DFT results

a (110)-oriented BaTiO3/BaSnO3 perovskite superlattice (1/1 periodicity in cation planes, stress-free P4mm structure, pseudocubic frame with a ≤ b) was studied in PBEsol (remark: not checked against measurements), where its a-axis lattice constant equals 4.030 Å, its cell parameter along the b axis equals 4.030 Å, its c equals 4.119 Å, its volume per formula unit equals 66.89 Å3 and its mean interoctahedral B–X–B bond angle equals 176.1 deg.